compound; symmetry; theory; result; experiment
W; Fd-3m; r²SCAN; mean density of states in a window of roughly ±0.2 eV centred on EF 1.377 states/eV per atom; -
Mn3B4; Immm; rMS-RPBEl; "mean density of states in a window of roughly ±0.2 eV centred on EF 0.414 states/eV per atom; spin polarization around the Fermi energy 5.25 %; maximum atom-resolved spin moment 2.082 μ_B"; ordered moment = 2.92 μB (powder, for Mn, Mn at 2(c) site, neutron diffraction)